First-principles data

We ran DD-PBE0 on HSE06 geometries on a pair made of Y on the Hf site and Y on the Hf site in baddeleyite-type hafnium(IV) oxide (charge -1, spin 1/2, about C1 symmetry, nucleus: Y with 7 O at 2.17 to 2.31 Å, part of the defect, 2.26 Å from the atom with the most spin) (remark: a lower, rearranged state exists) and found that its net spin on the atom (in its Voronoi cell) is -0.004 electrons.